An N atom (bonded to 2 N, and to 2 Mo of the surface) of intact adsorbed benzotriazole on Mo(110)-(2×1) with 0.5 ML of O in threefold hollow sites (surface coverage 0.89 nm⁻²) was studied in RPBE ΔSCF on r2SCAN+rVV10 geometries (remark: its lab check passed, but had no case like this), where its N 1s core-level binding energy relative to EF (calibrated against one experimental peak) equals 400.01 eV.
the reaction MoOCl4(g) + 6 SiHCl3(g) + H2(g) → MoSi2(s) + 4 SiCl4(g) + 6 HCl(g) + H2O(g) was studied in RPBE//rev-vdW-DF2 (remark: this method missed its lab check, putting depositions too far uphill), where its ΔE_rxn (electronic) equals 1.13 eV, its Gibbs free energy of reaction at 200 °C and 1 bar partial pressure of each gas equals -0.29 eV, its Gibbs free energy of reaction at 300 °C and 1 bar partial pressure of each gas equals -0.60 eV and its Gibbs free energy of reaction at 400 °C and 1 bar partial pressure of each gas equals -0.91 eV.
Within optB88-vdW//r2SCAN+rVV10, a full inhibitor layer of aniline (bound by aniline → C6H6N* + H*) on RuO2 (110), bare (A = 1.18 nm², θ = 1.7 molecules nm⁻²) (remark: r2SCAN+rVV10 missed its lab check on layers' densities and losses; another form of the layer is likelier; its electronic state is in doubt) is found to have a mean energy of reaction per molecule of -2.44 eV and a reaction energy for re-adsorption of the most weakly bound molecule of -2.48 eV.
Within rev-vdW-DF2, bond scission in adsorbed SiCl2 yielding SiCl* + Cl* on the Ni/Si termination of NiSi(010) (Miller indices for b < a < c) (remark: not checked against measurements) is found to have a reaction energy E_rxn, non-interacting separate adsorbates of -0.34 eV.
monolayer H-MoTe2 on a polar monolayer of α-In2Se3-type Ga2S3 (1×1 on 1×1 cells, the polar layer strained to fit, the polar layer's dipole towards H-MoTe2, which lies on its fourfold side) was studied in rev-vdW-DF2 (remark: not checked against measurements), where its binding energy between the layers equals 19.44 meV/Å², its perpendicular distance between facing atomic planes of neighbouring layers equals 3.290 Å and its electrostatic potential offset of the upper vacuum from the lower vacuum equals 1.457 V.
Within RPBE, the fcc Cu(111) / bcc Mo(110) junction (3 small configurations sampled and the lowest in energy kept, lower crystal first, 2D unit cells matched 10:8, largest strain 0.9%, 6° between the crystals' close-packed rows, about 25% of each interface plane's atoms randomly swapped with the other's) (remark: the same calculation in r2SCAN missed its lab check; the mixing is imposed, and needn't be stable) is found to have a work of adhesion (WoA) at the bottom Cu/top Mo interface, incl. demixing energy of 2.35 J/m².
Within hybrid DFT (HSE06), Sc5Si3 in #193 (at the r2SCAN equilibrium geometry) is found to have a ρλ along the a axis at constant λ of 35.7 ×10⁻¹⁶ Ω m², a ρ₀λ product along c (constant mean free path approximation) of 28.9 ×10⁻¹⁶ Ω m² and a product of bulk resistivity and electron mean free path ρ0λ (constant λ, conductivity averaged over directions) of 33.1 ×10⁻¹⁶ Ω m².
ScCp3 adsorbed on Sc/Si-terminated ScSi(010) (axes c < a < b) was studied in optB88-vdW//rev-vdW-DF2 (remark: the same calculation in rev-vdW-DF2 missed its lab check on binding energies), where its harmonic-oscillator adsorption free energy at 10 Pa, 200 °C equals -0.41 eV, its harmonic-oscillator adsorption free energy at 10 Pa, 300 °C equals -0.13 eV and its harmonic-oscillator adsorption free energy at 10 Pa, 400 °C equals 0.13 eV.